- hydroxylated m-ZrO2(-111) at a bridging OH coverage of 4.5 nm⁻², surface O atom (bonded to Zr, and to B of the adsorbate; accepting an H bond from O; 0.3 Å above the adsorbate-free surface's top heavy atom) beside the adsorbed product of the step O-H* + BCl3 → O-BCl2* + HCl, adsorbate coverage of 0.75 per nm²: HSE06 ΔSCF on r²SCAN+rVV10 geometries (remark: its lab check passed, but had no case like this; the product may have lower forms) binding energy E_b of the oxygen 1s level with respect to the vacuum level of the surface without adsorbates (calibrated to one measured line) 534.84 eV, ΔBE(O 1s) vs. the substrate peak 0.20 eV
- m-HfO2, W–La defect pair (W_Hf–La_Hf), charge -1, spin 1, about C1 symmetry, nucleus: O with 1 W at 2.00 Å, 1 Hf at 2.03 Å and 1 La at 2.41 Å, 2.0 Å from the atom with the most spin: PBEsol on HSE06 geometries ¹⁷O Fermi contact term 1.33 MHz, uniaxial hyperfine constant b of the oxygen-17 nucleus (A∥ = a + 2b) -2.52 MHz, ¹⁷O C_Q -2.68 MHz, Voronoi atomic spin population ρ 0.071 electrons
- P42/nmc tetragonal HfO2, Be on 3.12% of cation sites, compensating O vacancies on 1.56% of O sites, ε_xx = ε_yy = +2% referred to the polar phase's (111) plane, this phase's own lowest-energy orientation, one SQS realization, Hf31BeO63: r²SCAN+rVV10 (remark: the tetragonal cell is distorted, and is tetragonal only on average) mean Hf bond length 2.131 Å
- bare (111) surface of cubic bixbyite Y2O3, etch step CH3Cl(g) → CH3 (on 1 O) + Cl (on 3 Y) (CH3Cl breaking its C-Cl bond), 1.94 nm² surface cell: r²SCAN+rVV10 (remark: not checked against measurements) adsorption energy ΔE_ads of the unreacted species (more negative = more strongly bound) -0.92 eV, energy change on forming the product from the separated reactants -3.21 eV
- GB diffusion of Ti in the Σ5 (210)[001] symmetric tilt GB of fcc Al: GGA-PBEsol (remark: the same calculation in r2SCAN missed its lab check; may depend on the cell's width) Q along [001] (formation + migration) 1.30 eV, Q along [1-20] (formation + migration) 1.42 eV, activation energy in the easiest direction minus the bulk value -0.97 eV, effective boundary activation energy with segregation, Q_gb + E_seg, minus the bulk activation energy (lowest-Q direction) -1.09 eV
- cubic Au (Fm-3m), selenium on a gold site at a coherent twin boundary (CTB) on (111): r²SCAN (VASP) (remark: this method missed its lab check; a lower structure may be missing) change in fault energy per 1% of sites, estimated for a dilute random solid solution -2.4 mJ/m²
- SiMe3(NMe2) adsorbed on amorphous Ta2O5 with 4.7 OH per nm², coverage 0.79 per nm², intact: r²SCAN+rVV10 (remark: one small patch, and a learned potential made the glass; the surface is metastable, as it has a lower form; at best metastable, as a reacted form is lower in r2SCAN+rVV10) shortest bond length between an N atom of the adsorbate and an Ta atom of the surface 2.60 Å, largest-magnitude change in Si-N bond length on adsorption (signed) 0.078 Å, largest-magnitude change in C-N bond length on adsorption (signed) 0.038 Å
- (0001)-oriented beta-Si3N4 with surface concentrations of 6.0 NH2/nm2 and 6.0 NH/nm2, reaction Ga-N-H* + BCl3 → Ga-N-BCl2* + HCl (next cycle's ligand exchange; following N-H* + GaMe3 → N-GaMe2* + CH4 and then N-GaMe2* + NH3 → N-GaMe(NH2)* + CH4 and then N-GaMe(NH2)* + NH3 → N-Ga(NH2)2* + CH4; the grafted Ga is bonded to one N and one NH2 of the surface), 1.50 nm² supercell: HSE06-D3(BJ)//r²SCAN+rVV10 with a ωB97M-V cluster correction (remark: not checked against measurements) binding energy of the reactant to the surface (negative if bound) -2.28 eV, E_rxn (non-interacting reactants to non-interacting products) -0.79 eV, energy of reaction with all products still adsorbed, relative to the isolated reactants -1.40 eV, gaseous product desorption energy 0.62 eV
- rearranged form of amorphous SiO2 with free OH, then modified (added HF: 0.7 per nm²), recoil ejection of SiF(OH) from the surface, kick along the outward normal to the group SiF(OH) as a whole, which has 2 Si-O bonds to the surface and whose Si lies 1.39 Å below the highest atom, 1.45 nm² cell at 0 K: r²SCAN (remark: not checked against measurements; a learned potential made the glass) unrelaxed removal energy of neutral SiF(OH) (all atoms fixed) 11.03 eV
- In-Ga-O in the amorphous phase (In:Ga at. ratio 2:1), Ga atom (bonded to 5 O at 1.90 to 2.00 Å), undefected host, quenched structure no. 7: LAK on r²SCAN geometries (remark: such values missed their lab check; a learned potential made the glass) ⁷¹Ga NMR quadrupolar coupling parameter C_Q 10.4 MHz
- gaseous GeH2Et, name: ethyldihydridogermanium: binary-encounter-Bethe (BEB) theory on G0W0 levels//ωB97X-D3(BJ) (remark: not checked against measurements) energy of the electron-impact ionisation cross-section maximum 64 eV
- inverse spinel Zn2SnO4 (P4_122), Ar interstitial: r²SCAN with HSE06 band edges (remark: the carriers may be the host's own; a lower state may be missing; a further charge may be stable) lowest stable charge state 0.00 e
- Ga2O3 in the amorphous state, Ga atom (bonded to 5 O at 1.90 to 2.02 Å), undefected host, quenched structure no. 6: LAK on r²SCAN geometries (remark: such values missed their lab check; a learned potential made the glass; the sign means little, as η is near 1) ⁷¹Ga NMR quadrupolar coupling parameter C_Q -18.6 MHz
- atomic S adsorbate on the Ti5Si3 (0001) facet terminated by both Si and Ti, S at 2.1 at./nm², strongest binding site: rev-vdW-DF2 height of S relative to the top atomic plane of the clean surface 1.44 Å, shortest S–Ti distance 2.39 Å, AIM atomic charge q_S -1.03 e
- N vacancy near the pseudomorphic Al0.5Ga0.5N/GaN(0001) interface, 3.6 Å into GaN from interface 2, N-face GaN (000-1) / Al0.5Ga0.5N, 4-fold Ga coordination: HSE06 (remark: one site in one model; a metastable level; this method missed its lab check) E(+3/+2) − E_V, with E_V of GaN 0.55 eV, depth of the (+3/+2) level below the GaN conduction band minimum 2.67 eV, E(+3/+2) − E_V, with E_V of Al0.5Ga0.5N 0.82 eV, depth of the (+3/+2) level below the Al0.5Ga0.5N conduction band minimum 3.33 eV, E(+2/+1) − E_V, with E_V of GaN 0.43 eV, depth of the (+2/+1) level below the GaN conduction band minimum 2.78 eV
- homogeneous gas reaction in which Ta(CH3)3Cl2 and Zn(C2H5)2 swap ligands to yield Ta(C2H5)(CH3)3Cl and Zn(C2H5)Cl: PW6B95-D3(BJ)//ωB97X-D3(BJ) (remark: not checked against measurements) Δ_rH(298 K) 26.5 kJ mol⁻¹
- wurtzite GaN (P63mc), Be on Ga's site, charge 0, spin 1/2, about C3v symmetry, nucleus: Ga with 4 N at 1.95 Å, 2.98 Å from the atom with the most spin: HSE06 (remark: the isotropic part lacks core polarization) gallium-69 contact hyperfine constant -5.34 MHz, dipolar hyperfine coupling T(⁶⁹Ga) (A∥ = A_iso + 2T) 0.33 MHz
- amorphous In-Zn oxide (In:Zn = 2:1), O atom (bonded to 3 In and 1 Zn at 2.13 to 2.32 Å), defect-free, quenched sample 5: LAK on r²SCAN geometries (remark: such values missed their lab check; a learned potential made the glass) ¹⁷O quadrupolar coupling constant C_Q 4.17 MHz
- reaction Rh(CH2CHCHCH2)(Cp)* → Rh(Cp)* + CH2CHCHCH2* on Rh(111): optB88-vdW//rev-vdW-DF2 (remark: the same calculation in rev-vdW-DF2 missed its lab check; an adsorbate's ring lies on the surface, and has nearly left its metal; DFT didn't follow the whole path) reaction barrier measured from the adsorbed reactant 0.53 eV
- wurtzite AlN (P63mc), Hf on Al's site next to Zn on Al's site, charge -1, spin 1/2, about Cs symmetry, nucleus: Al with 4 N at 1.89 to 1.93 Å, 2.99 Å from the atom with the most spin, mean of 2 alike: DD-PBE0 on HSE06 geometries (remark: the isotropic part lacks core polarization) ²⁷Al isotropic hyperfine coupling constant 11.1 MHz, ²⁷Al anisotropic hyperfine constant b (A∥ = a + 2b) 7.83 MHz
- GaAlAs2 (P-4m2) with Cd on 12.5% of the Ga sites (1.4×10²¹ cm⁻³), ordered alloy, periodic array of neutral dopants, at the undoped r2SCAN lattice, no spin-orbit coupling: HSE06 on r²SCAN geometries (remark: not checked against measurements) cell volume times rms matrix element of the dopant potential between valence states separated by 0.78 Å⁻¹ and lying 0.23 eV from the band edge 94 eV Å³
- ZrSiO4 (I41/amd), Y on Zr's site next to a vacancy of O, charge 0, spin 1/2, about Cs symmetry, nucleus: O with 1 Si at 1.61 Å and 2 Zr at 2.15 to 2.30 Å, 1.61 Å from the atom with the most spin, mean of 2 alike: r²SCAN on HSE06 geometries (remark: this charge is never the stable one; in a test radical the isotropic part was over 25% off the all-electron value) ¹⁷O Fermi contact term -33.6 MHz, uniaxial hyperfine constant b of the oxygen-17 nucleus (A∥ = a + 2b) -9.88 MHz
- Ga-Zn-O in the amorphous phase (Ga:Zn at. ratio 1:1), O atom (bonded to 3 Zn; 3.28 Å from the defect) at interstitial H (charge +1; as a hydroxyl; nearest metals Zn at 2.4 Å, Zn at 2.5 Å, Zn at 2.5 Å, Ga at 3.0 Å and Zn at 3.0 Å): r²SCAN (remark: not checked against measurements; a learned potential made the glass; without the cell's charged background, about 0.2 eV higher per unit of positive charge; with the core hole its sign may differ) initial-state O 1s core-level binding energy shift relative to the O average in the defect-free film -0.52 eV, initial-state O 1s core-level binding energy shift relative to the same atom in the defect-free structure 0.04 eV
- 4H-SiC, vanadium-on-Si substitution adjacent to a Be-on-Si substitution, 4H polytype, charge 0, spin 1/2, on the hexagonal site of Si and the quasi-cubic site of Si, about C1 symmetry, nucleus: C with 3 Si at 1.86 Å, with the most spin: DD-PBE0 on HSE06 geometries isotropic ¹³C hyperfine coupling constant 57.9 MHz, axial component b of the carbon-13 hyperfine tensor (A∥ = a + 2b) 47.4 MHz, Voronoi atomic spin population ρ 0.510 electrons